a-InGaZnO4 (low density, 4.75 g/cc), metal with a share of the trapped electrons at an O vacancy holding one H (charge -1; with two electrons trapped on metals) by LAK ΔSCF on r²SCAN geometries (remark: not checked against measurements; a learned potential made the glass; without the cell's charged background, about 0.2 eV higher per unit of positive charge; some sites may ionize in a larger cell; some sites aren't minima in HSE06; some sites include a lasting rearrangement of the glass; most sites are probably less stable than at charge +1) => In 3d ⟨ΔEb⟩ over 26 In sites (zero at the mean In binding energy of the film without defects) -0.56 eV, lowest shift in In 3d core-electron binding energy (ΔCEBE) among 26 indium sites, measured from the indium mean in the defect-free film -1.24 eV, XPS binding-energy shift of In 3d from the indium average in the defect-free film (highest value among 26 sites where the probed atom is In) 0.21 eV, average In 3d chemical shift for indium bonded to 2 O (5 sites, relative to the mean indium binding energy in the defect-free film) -0.21 eV, average In 3d chemical shift for indium bonded to 3 O (9 sites, relative to the mean indium binding energy in the defect-free film) -0.60 eV, average In 3d chemical shift for indium bonded to 4 O (11 sites, relative to the mean indium binding energy in the defect-free film) -0.71 eV